First-principles data

TaNbAsP [Cm] | DFT-HSE06 | theoretical band gap 0.00 eV
BaMgAuGa$_2$ [Imm2, #44] | MVS | theoretical band gap 0.00 eV
TiPtSe$_4$ [C2/m, #12], free-standing 2D crystal, 1-layer slab | SOGGA | theoretical band gap 0.55 eV
Zn2SnGeAs4 [I-4] | HSEsol | theoretical band gap 0.95 eV
Cs3KV4N8 [P-4m2] | DD-PBE0 (remark: doubtful: differences from other cells or methods may come from unequal k-meshes, smearings or other settings) | theoretical band gap 0.83 eV
thallic fluoride(100) surface [Pnma, #62], film thickness 8.8 Å | DFT-HSE06 | theoretical band gap 2.83 eV
Ba$_2$PdGe(11$\bar{2}$0) surface [R3m, #160], film thickness 9.0 Å | r2SCAN+SOC | theoretical band gap 0.00 eV
La$_3$GaO(110) surface [C2/m, #12], film thickness 12.4 Å | DFT-HSE06 | theoretical band gap 0.00 eV